r²SCAN gives Zr6CoAl2 [P-62m] a ΔHf of -0.33 eV per atom.
HSE06 gives Cs4Ti2S7 [C2] a computed bandgap energy of 2.31 eV.
r2SCAN+U gives Lu2Cr2O7 [P41212] (remark: the magnetic order is undecided) a net magnetic moment μ of 0.36 μB per atom.
r²SCAN predicts that Cu2WO4 [No. 42] has a ΔHf of -1.49 eV per atom.
HSEsol predicts that K2AgSb [No. 63] has a computed bandgap energy of 1.62 eV.
GGA-PBE gives B2 YRh [Pm-3m] a theoretical density of 7.87 g/cc, an energy relative to competing phases of -71 meV atom⁻¹, a cohesive energy of 5.79 eV per atom and an electronic density of states at the Fermi level N(EF) of 0.49 per eV per atom.
HSE06 gives Lu3NiO6 [No. 36] a HSE06 band gap of 2.74 eV.
r²SCAN predicts that LiVFeSi [No. 216] has a mean atomic volume of 10.9 A^3/atom.